Computed values

revPBE predicts that NbO4Sc (P-4m2, tetragonal) has a mean atomic volume of 11.1 Å³/atom.